[r2SCAN meta-GGA] Y4AlS6 in C2: volumetric mass density = 3.918 g/cm^3, average nearest-neighbor distance ⟨dNN⟩ = 2.607 angstrom, a-axis length = 6.720 angstrom, unit-cell edge length b = 11.49 angstrom, c lattice constant = 6.659 angstrom, conventional-cell β = 108.5 deg